compound & symmetry & case & method & remark & result \\
\hline
amorphous In-Ga-Zn-O (In:Ga:Zn = 1:3:6) & - & O atom (bonded to 2 Ga and 1 Zn; 3.13 Å from the defect) at an O vacancy holding one H (charge -1; as H on metal; the missing O was bonded to 2 Ga and 2 Zn; nearest metals Zn at 1.8 Å, Zn at 2.2 Å, Ga at 2.7 Å, Ga at 3.1 Å and Ga at 3.4 Å) & r²SCAN & not checked against measurements; a learned potential made the glass; it may ionize in a larger cell; metals trap two of the electrons, and in HSE06 such forms are almost never as stable as charge +1; without the cell's charged background, about 0.2 eV higher per unit of positive charge; with the core hole its sign may differ & initial-state contribution to the O 1s binding energy shift from the average over O atoms in the defect-free film -0.01 eV; defect-induced initial-state shift in the O 1s binding energy of the same atom -0.45 eV \\
baddeleyite (zirconium(IV) oxide) & - & Co-on-Zr substitution (CoZr), charge -1, spin 2, about C1 symmetry, nucleus: O with 1 Co at 2.01 Å and 2 Zr at 2.03 to 2.04 Å, 2.01 Å from the atom with the most spin & r²SCAN on HSE06 geometries & - & ¹⁷O nuclear quadrupole coupling e²Qq/h -1.81 MHz; N↑ − N↓ in the atom's Voronoi cell 0.149 electrons \\
Si–N bond-breaking reaction between OH⁻ and a cluster mimicking silicon nitride (Si(NH2)2F-NHSiH3) under aqueous conditions & - & 6 further explicit waters, etchant at 1 mol/L, associative path & r²SCAN-D4/SMD//B3LYP-D4 & this method missed its lab check; the change with temperature is unreliable; ωB97M-V's Si-N barriers are far below those from measured etch rates & log10 of the Eyring rate constant per bond (s⁻¹) at 80 °C and 1 M etchant 5.3 \\
cubic diindium trioxide & - & Br-on-O substitution (BrO), net spin 1 μB at charge +2 and 0 μB at charge +1 & DD-r²SCAN & from an extrapolated curve; such values missed their lab check & structural relaxation energy of the q = +2 state from the atomic positions of the q = +1 state 1.09 eV; Huang–Rhys factor S for relaxation in charge state +2 from the geometry of charge state +1 51 \\
SiH3SiH2 adsorbed on Ir(211) precovered with 1.6 hfac per nm² & - & 1.82 nm² cell, hfac: hexafluoroacetylacetonate & optB88-vdW//rev-vdW-DF2 & the same calculation in rev-vdW-DF2 missed its lab check on clean surfaces; a bond is so stretched that an adsorbate may be little more than its pieces & energy of formation from SiH4(g) and H2(g) -2.13 eV \\
a-In-Ga-Zn-O (In:Ga:Zn = 3:2:1) containing an H_i defect & - & 174-atom sample no. 4 & r²SCAN + transition-state theory & a learned potential made the glass; the activation energy is too high, to judge by measurements & Arrhenius pre-exponential of the diffusivity as log10(D0 in cm²/s), q = +1, T = 100–400 °C -1.9 \\
the reaction Ni(PF3)4* → Ni(PF3)3* + PF3* on Ni/Si-terminated NiSi(111) precovered with 1.9 PF3 per nm² & - & 1.54 nm² cell & r²SCAN+rVV10//rev-vdW-DF2 & the same calculation in rev-vdW-DF2 missed its lab check on clean surfaces' barriers; the clean surface was searched harder than the layer & transition-state destabilisation relative to the clean surface, both energies referenced to the gas (positive = less stable) -0.11 eV \\
gaseous Al(iBu)2 & - & name: diisobutylaluminium & binary-encounter-Bethe (BEB) theory on G0W0 levels//ωB97X-D3(BJ) & not checked against measurements & Maxwellian EII rate coefficient at kT_e = 2 eV 1.2e-15 m³/s; Maxwellian EII rate coefficient at kT_e = 3 eV 7.5e-15 m³/s; Maxwellian EII rate coefficient at kT_e = 5 eV 4.3e-14 m³/s; Maxwellian EII rate coefficient at kT_e = 10 eV 2.1e-13 m³/s \\
bare Si0.5Ge0.5(100) slab with surface dimers buckled in a p(2 × 2) pattern & - & Cl atom (in CH3AlCl; bonded to Al, and to Si of the surface) of reacted AlMe2Cl (split into CH3AlCl (on Ge and Si) and CH3 (on Si)), coverage 0.82 per nm² & r²SCAN+rVV10 & one random arrangement of the alloy; other products may be lower & interatomic distance between bonded Cl and Al atoms 2.24 Å; chlorine–silicon bond distance to the surface 2.44 Å; vertical offset Δz from the highest non-H atom of the pre-adsorption surface 1.4 Å \\
wurtzite Al0.67Sc0.33N with C on 2.08% of the anion sites and O on 2.08% of the anion sites & - & stress-free, one quasi-random Al32Sc16CN46O cell & HSE06 on r²SCAN+rVV10 geometries & this method missed its lab check & calculated E_gap (counting any defect levels) 3.76 eV \\
rearranged form of bare C54-TiSi2(001), after adsorbing 3.8 O per nm² & - & reaction H2O(g) → O(surface) + H2(g), 1.57 nm² cell & rev-vdW-DF2//r²SCAN+rVV10 & not checked against measurements; a rebuilt layer, which a real surface needn't reach & coverage-averaged reaction energy, 0 → this coverage -1.65 eV \\
wurtzite GaN & P63mc & Rh on Ga's site, charge +1, spin 1/2, about C1 symmetry, nucleus: Ga with 4 N at 1.94 to 1.99 Å, 3.24 Å from the atom with the most spin & r²SCAN on HSE06 geometries & - & ⁶⁹Ga quadrupole coupling constant 11.9 MHz; N↑ − N↓ in the atom's Voronoi cell 0.005 electrons \\
gaseous triplet CuH(CH3)Cp & - & - & ωB97X-D3(BJ) & a species has a lower, rearranged form; a species is a high-lying triplet, not what would really form & dipole moment 2.54 D \\
reaction Ru(acac)2(CO)2* → Ru(CH3C(O)CC(CH3)O)(acac)(CO)2* + H* on Al-terminated RuAl(100) precovered with 2.5 CH3 per nm² & - & 1.61 nm² cell, acac: acetylacetonate & optB88-vdW//rev-vdW-DF2 & the same calculation in rev-vdW-DF2 missed its lab check on clean surfaces' barriers; the barrier may be far too high, as the path may not begin at the reactant's lowest pose; any barrier to entering the layer is left out & TS energy vs. gas-phase reactant -3.23 eV \\
cubic Dy$_{2}$O$_{3}$ & - & ruthenium atom occupying a dysprosium lattice site, Wyckoff site 8a, coordination number 6 with O ligands, mean distance 2.28 Å, optimal growth conditions for this dopant, elemental-referenced chemical potentials 0 eV (Ru) and -6.49 eV (Dy) & r²SCAN with HSE06 band edges & not converged with the cell's size; the guest's 4f shell is frozen; not checked against measurements & energy of formation for net charge +3 with the electron chemical potential at the VBM -3.69 eV \\
amorphous In-Ga-Zn-O (In:Ga:Zn = 1:4:1) & - & Ga atom (with a share of the trapped electrons; neighbours O at 1.86, 1.87 and 2.03 Å; nearest metal Ga at 2.60 Å; 2.44 Å from the defect) at interstitial H (charge -1; as a hydroxyl; nearest metals Ga at 2.4 Å, Ga at 2.4 Å, Ga at 2.5 Å, In at 2.6 Å and Ga at 2.8 Å) & HSE06 ΔSCF on r²SCAN geometries & not checked against measurements; a learned potential made the glass; metals trap two of the electrons, and in HSE06 such forms are almost never as stable as charge +1; includes a lasting rearrangement of the glass; without the cell's charged background, about 0.2 eV higher per unit of positive charge & Ga 2p core-level shift (CLS) from the mean Ga binding energy in the pristine film -0.55 eV \\
Si–Si scission by aqueous NH4⁺/HF2⁻ in SiH2F-SiH3 (Si cluster model) & - & 3 further explicit waters, etchant at 1 mol/L, its parts already together, associative path & PBE0-D3(BJ)/SMD//B3LYP-D4 & this method missed its lab check & Gibbs free energy barrier at 25 °C (largest rise from the reactants or any preceding minimum) 75.6 kJ mol⁻¹; log10(k_Eyring/s⁻¹) per bond at 25 °C with 1 mol/L pre-associated etchant -0.4 \\
hydrolytic B-O cleavage of B(OH)2-OSi(OH)3 (a cluster representing borosilicate glass) by aqueous acid (H3O⁺) & - & 4 further explicit waters, etchant at 1 mol/L, associative path & LC-ωPBE-D3(BJ)/SMD//B3LYP-D4 & this method missed its lab check; in ωB97M-V/SMD it lies below a neighboring minimum, so is no barrier from that side; probably too high, as the hydronium must stay beside the bond & Gibbs free energy of the second transition state (H transfer) relative to the separated reactants at 25 °C 60.1 kJ mol⁻¹ \\
the gas-phase dissociative ionization e⁻ + ZnMe(OAc) → Zn(OAc) + CH3⁺ + 2 e⁻ & - & - & CCSD(T)//ωB97X-D3(BJ) & not checked against measurements & reaction threshold energy from thermochemistry at 0 K 13.02 eV \\
wurtzite cadmium monosulfide & P6_3mc, #186 & Au interstitial (Au(i)) & HSE & a lower state may be missing; this method missed its lab check & highest stable charge state 1 e; lowest charge state that is stable 0.00 e \\
Pd2Al3 & P-3m1, #164 & free-standing 0.84 nm thick (11-20) film, 4 atomic layers, 300 K, current along [0001] & RPBE on rescaled r²SCAN geometries & not checked against measurements & width-normalized ballistic conductance 6.25 G₀/nm; ballistic conductance per unit area 0.566 ×10¹⁵ S/m²; ballistic conductance per unit area relative to bulk 1.24; electrical conductivity normalized to the bulk value for the same constant relaxation time 0.967 \\
oxidative addition RuCl2(CO)2(g) + CH3CH2I(g) → Ru(C2H5)Cl2I(CO)2(g) & - & - & transition-state theory with Eckart tunneling on PW6B95-D3(BJ)//ωB97X-D3(BJ) & the same calculation in ωB97M-V missed its lab check on rates; may be far slower at low pressure; backside and radical paths weren't searched & log₁₀[k∞(100 °C)/(cm³ molec⁻¹ s⁻¹)] -20.3; log₁₀[k∞(200 °C)/(cm³ molec⁻¹ s⁻¹)] -19.3; log₁₀[k∞(300 °C)/(cm³ molec⁻¹ s⁻¹)] -18.6; log₁₀[k∞(400 °C)/(cm³ molec⁻¹ s⁻¹)] -18.1 \\
thermal ALD of ZrSi2 on Si-terminated ZrSi2(021) (axes c < a < b) from Zr(N(CH3)2)4, then SiHCl3, then H2 & - & doses: 10 Pa for 2 s then 100 Pa for 10 s then 100 Pa for 10 s, with 5 s purges & a mean-field microkinetic model on rev-vdW-DF2 (worse than guessing on published processes) & this model missed its lab check; growth from the precursor alone may be false; the model has no sink for the precursor's carbon, so any that stays limits growth; saturation is unsure, as dense layers rebuild the surface; no growth of ZrSi2, with solid ZrN favoured; that may be false, as this functional puts deposition too far uphill & net areal density of Si atoms added per cycle at 100 °C 0.00 atoms/nm²; net areal density of Zr atoms added per cycle at 100 °C 0.00 atoms/nm² \\
H3PO4-mediated Si–N bond breaking with H3O⁺ participation in the Si(NHSiH3)2(OH)-NHSiH3 cluster model of SiN_x in aqueous media & - & 3 further explicit waters, etchant at 1 mol/L, its parts already together, a second alternative to the lowest path found, associative path & ωB97M-V/SMD//B3LYP-D4 & this method missed its lab check; ωB97M-V's Si-N barriers are far below those from measured etch rates & Gibbs free energy barrier at 25 °C (largest rise from the reactants or any preceding minimum) 51.5 kJ mol⁻¹ \\